| formula | space group | functional | film's extinction coefficient k at 248 nm | film's refractive index n at 248 nm |
|---|---|---|---|---|
| Y2Ir2Zn | Immm, No. 71 | r²SCAN, with independent particles | 2.14 | 1.63 |
| Fe11Ti5O24 | P1, No. 1 | r²SCAN+U with the gap of HSE06, with independent particles | 1.08 | 2.46 |